Simulation summary

When the (110) surface of Na3Pd2O4 [Cmcm] is calculated with r²SCAN, the surface energy σ is 0.47 J m⁻². When the (131) facet of Pd2Sb [Cmc21] is calculated with r²SCAN, the surface energy σ is 0.92 J m⁻². When Sc2S [P4/nmm] is calculated with r²SCAN, the density ρ is 3.28 g cm⁻³, the ΔE vs. competing phases is 20 meV per atom, the energy of cohesion is 5.05 eV/atom and the electronic density of states at the Fermi level N(EF) is 0.41 per eV per atom. When Rh6Zn5Ga [Cmmm] is calculated with r²SCAN, the density ρ is 10.54 g cm⁻³, the ΔE vs. competing phases is -2 meV per atom, the energy of cohesion is 4.09 eV/atom and the electronic density of states at the Fermi level N(EF) is 0.38 per eV per atom. When rhombohedral bismuth telluride [R-3m] (temperature: 600, bands: hse06, carriers: holes, doping: 19) is calculated with perturbation theory (r2SCAN), the high-frequency dielectric constant used as input to AMSET is 24.1. In the lab, MgTiO3 (R-3) shows a band gap of 3.7 eV (geikielite). When geikielite (MgTiO3) [R-3] is calculated with HSE06, the calculated band gap Eg is 5.37 eV. When InAlSb2 [P-4m2] is calculated with r²SCAN, the volume is 32.1 Å³/atom. Experiment gives AgGaTe2 (I-42d) a formation enthalpy of -140.2 kJ/mol. We ran HSEsol on AgGaTe2 [I-42d] and found that its formation energy per atom is -0.37 eV/atom. When Ba2SmSbO6 (Fm-3m) is measured, the density is 6.901 g/cm³. When double perovskite Ba2SmSbO6 is calculated with r²SCAN, the density ρ is 6.86 g cm⁻³ and the ΔE vs. competing phases is -90 meV per atom. We ran r2SCAN+rVV10 on Rb7O2Br3 [I4/mmm] and found that its formation energy per atom is -1.55 eV/atom. We ran r2SCAN+rVV10 on CaAg2SnS4 [I-42m] and found that its formation energy per atom is -0.79 eV/atom. When RbGdW2O8 [C2/c] is calculated with r2SCAN+U, the density ρ is 7.51 g cm⁻³ and the ΔE vs. competing phases is -42 meV per atom. When Zr2NbC3 [P-3m1] is calculated with r²SCAN, the shear elastic modulus is 192 GPa and the E-modulus is 461 GPa. We ran r2SCAN+rVV10 on CuCdAlTe3 [I-42d] and found that its volume is 29.4 Å³/atom. When the (10-11) facet of MgNi2F6 [P-31m] is calculated with r2SCAN+U, the surface energy σ is 0.72 J m⁻². When the (20-1) facet of Cu2GaAlTe2S2 [C2] is calculated with r²SCAN, the surface energy σ is 0.54 J m⁻². When olivine-type NaGdGeO4 is calculated with Boltzmann equation in r2SCAN (remark: without scattering by spins), the κph anisotropy ratio (max/min, 300 K, r2SCAN-BTE) is 1.52, the lowest directional κL at 300 K (r2SCAN) is 3.14 W/m·K and the directionally averaged lattice thermal conductivity κL at 300 K from the r2SCAN phonon BTE is 3.85 W/m·K. When BaSb2O6 (barium antimonate) [P-31m] is calculated with HSE06, of the electrons alone, at long wavelengths, the birefringence is 0.126 and the real part of the refractive index is 1.764. We ran r2SCAN+rVV10 on monoclinic gallium telluride [C2/m] and found that its magnetic moment per atom is 0.00 Bohr magnetons per atom. When the (110) facet of Ag2In2GeS6 [Cc] is calculated with r2SCAN+rVV10, the surface energy σ is 0.44 J m⁻². We ran r2SCAN+DMFT at 600 K with a fixed double counting, paramagnetic, with an assumed rate for phonons on Fe13Si2 [P-1] and found that its paramagnetic ρ_DMFT(600 K) is 107 uOhm cm and its S(600 K) from paramagnetic DMFT is -5 μV/K. We ran r²SCAN on LaPd5 [Cmmm] and found that its density ρ is 10.69 g cm⁻³, its ΔE vs. competing phases is 59 meV per atom, its energy of cohesion is 4.60 eV/atom and its electronic density of states at the Fermi level N(EF) is 0.38 per eV per atom. When the (101) facet of Ba3In2P4 [C2/c] is calculated with r2SCAN+rVV10, the E_vac − E_VBM is 3.62 eV. We ran r²SCAN on Hf5BN4 [I4/m] and found that its shear elastic modulus is 181 GPa and its E-modulus is 440 GPa. We ran PBEsol on anti-CdI2-type tantalum hemicarbide and found that its line resistivity at 8 nm linewidth and 300 K (square cross-section) is 39.9 uOhm cm. When Y4Zr3O12 [P-1] is calculated with r²SCAN, the density ρ is 5.45 g cm⁻³, the ΔE vs. competing phases is 7 meV per atom and the energy of cohesion is 7.40 eV/atom. We ran r²SCAN on Lu3HfAs4 [Cmmm] and found that its shear elastic modulus is 70 GPa and its E-modulus is 170 GPa. When zirconium carbosulfide MAX phase is calculated with r²SCAN, the λ⟨ω²⟩ (r2SCAN, with any SOC correction) is 242 meV² and the electron-phonon-coupling-weighted log-average phonon energy is 30.5 meV. We ran r²SCAN on the (331) facet of Heusler Co2ZnGe and found that its surface energy σ is 1.68 J m⁻². When Bi5Fe2O12 [P1] is calculated with r2SCANh, the calculated smallest direct band-gap energy Eg,dir is 1.53 eV, the density ρ is 8.63 g cm⁻³ and the ΔE vs. competing phases is 59 meV per atom. We ran r2SCAN+rVV10 on Nd5ZnSe4 [I4/m] and found that its density ρ is 6.87 g cm⁻³, its ΔE vs. competing phases is -3 meV per atom and its electronic density of states at the Fermi level N(EF) is 0.35 per eV per atom. When BaHgS2 [Pmc21] is calculated with HSE06, on the structure from r2SCANh, the optical dielectric constant ε∞ calculated with HSE06 is 5.59.